Formula & Symmetry & System & Theory & Remark & Result \\
\hline
Al2Ga5InAs8 & #8 & - & PBE+D3(BJ) & doubtful: it includes the strain energy of another functional's geometry & energy of formation -0.29 eV per atom \\
TiCl4 & #15 & - & PBE+D3(BJ) & - & static permittivity 7.1 \\
ordered Hf0.5Ti0.5Ge & #65 & in the HfTiSi2 lattice & LDA & - & density of states within about 0.2 eV of the Fermi level 0.401 states/eV per atom \\
ZrGa2CaO6 & #121 & pressurized to 5 GPa & rev-vdW-DF2 & - & theoretical band gap 2.71 eV \\
Hf8C5 & #166 & - & r2SCAN & - & volume 15.2 Å³ per atom \\
Ag2ZnGe & #225 & - & PBE & - & volume 17.6 Å³ per atom \\
RhTi2 & #140 & in the Zr2Rh lattice & r2SCAN & - & density of states within about 0.2 eV of the Fermi level 1.337 states/eV per atom \\
ZrTiO4 & I-4m2 & +2% biaxial strain in the (001) plane & PBEsol+D3(BJ)-ATM & - & mean electron mass 0.69 electron masses \\
TiSnBa2O6 & #123 & relaxed from a Pmm2 structure & PBE & - & energy of formation -2.63 eV per atom \\
Zr3Nb2Cr3N8 & Pm & on the lattice of Ti3Nb2Cr3N8 & PBEsol & - & net moment 0.35 μB per atom \\
Al4PN3 & #8 & - & MACE-MPA-0 (machine-learned potential) & - & volume 12.9 Å³ per atom \\
ordered In0.5Ga0.5N & #156 & -1.5% equibiaxial strain in (11-20) & AM05 & - & volume 13.4 Å³ per atom \\